Computed values

The (110) surface of Pd3Zn2O8 in C2/m (10.0 Å film) was studied in HISS, where its calculated band gap equals 2.44 eV.

Within CAM-B3LYP, CdHg6SeTe2S4 in Cm is found to have a calculated band gap of 2.20 eV.

Within rev-vdW-DF2, As2S2O in C2 (remark: doubtful) is found to have a calculated band gap of 1.34 eV.

Experimentally, HfSe2 (P-3m1) has a band gap of 1.13 eV (n-type). A sheet of 1T-HfSe2 in P-3m1 (1 layer) was studied in PBE0@PBE, where its calculated band gap equals 2.12 eV.

Hf2FePtSb2 in I-42d was studied in DD-r2SCANH+SOC, where its calculated band gap equals 1.56 eV.

A (10-11) slab of MgB2 (approximately 11 Å thick) was studied in HSE, where its calculated band gap equals 0.00 eV.

rhombohedral KNbO3 in R3m was studied in CAM-B3LYP, where its calculated band gap equals 7.01 eV.

Within HSE12s, La3Pd2NiSn3 in P-62m is found to have a calculated band gap of 0.00 eV.

Ti2As in Pnma was studied in r²SCAN, where its calculated band gap equals 0.00 eV.

Within HSE, KCaBrI2 in P2_1/m is found to have a calculated band gap of 5.15 eV.

Na2CaMgBr6 in R3 was studied in evGW0@r2SCAN, where its calculated band gap equals 7.11 eV.

In the lab, bulk Ag2GeTe3 (phase not stated) shows a band gap of 0.25 eV (thermal gap, transport). the Ag2GeTe3 (010) surface in Imm2 (13.1-Å-thick slab) was studied in MS0, where its calculated band gap equals 0.00 eV.

A nanosheet of GeO in Pmn2_1 (4-layer slab) was studied in HSE, where its calculated band gap equals 2.00 eV.

NaBeP in P6_3/mmc was studied in GGA-PBEsol, where its calculated band gap equals 1.35 eV.

Within r²SCAN, IrPTe in Pmn2_1 is found to have a calculated band gap of 0.49 eV.

Ba4InGa3Bi4 in P3m1 was studied in HSE, where its calculated band gap equals 0.47 eV.

MnCo2 in Cmcm was studied in PBEsol+DMFT, where its calculated band gap equals 0.00 eV.

Within r²SCAN, YHfNi2Al4 in Amm2 is found to have a calculated band gap of 0.00 eV.

the SrAu2SnS4 (010) surface in I222 (15.2-Å-thick slab) was studied in HSE, where its calculated band gap equals 2.14 eV.

the Ra2Si (111) surface in Fm-3m (9.3-Å-thick slab) was studied in HSE12s, where its calculated band gap equals 0.00 eV.

Within GGA-PBEsol, Fe3Pt4In in Pmmm is found to have a calculated band gap of 0.00 eV.

Within r2SCAN+SOC, the ZrAsS (100) surface in Immm (7.2-Å-thick slab) is found to have a calculated band gap of 0.00 eV.

NbSnS2Se2 in C2/m was studied in HSEsol, where its calculated band gap equals 0.00 eV.

Ni3SnSe4 in Amm2 was studied in HSE12, where its calculated band gap equals 0.00 eV.

A (10-11) slab of HfB2 (approximately 15 Å thick, with Zr on the outermost Hf sites) was studied in HSE, where its calculated band gap equals 0.00 eV.

the Hf2Ta2NbC5 (110) surface in I4/mmm (9.0-Å-thick slab) was studied in HISS, where its calculated band gap equals 0.00 eV.

the LaRhIn2 (001) surface in Cmcm (15.8-Å-thick slab) was studied in HISS, where its calculated band gap equals 0.00 eV.

Within HSEsol, the BaMg2S3 (010) surface in Immm (12.9-Å-thick slab) is found to have a calculated band gap of 2.71 eV.

the ScRhPtIn (100) surface in I-4m2 (12.8-Å-thick slab) was studied in GGA-PBEsol, where its calculated band gap equals 0.00 eV.

Ir2AlGaO8 in Imm2 was studied in HSE, where its calculated band gap equals 0.00 eV.

Within HSE, the TaRhCuGa (110) surface in F-43m (10.8-Å-thick slab) is found to have a calculated band gap of 0.00 eV.

A nanosheet of VSn2Se6 in R-3 (1L) was studied in r2SCAN+D3(BJ) (remark: not the ground state; doubtful), where its calculated band gap equals 0.00 eV.